Q: What does HSE06 give for Zn2Ti3O8 (P63mc) (remark: or more)?
A: The HSE06 conduction-band effective mass in the heavy-mass direction is 50 m_e.